Calculated properties

optPBE-vdW predicts that In4Bi3N (P-43m) (remark: doubtful: the cell and its end members may not have kept one structure) has an alloy formation enthalpy from the F-43m parent compounds InN and InBi of 188.5 meV per atom.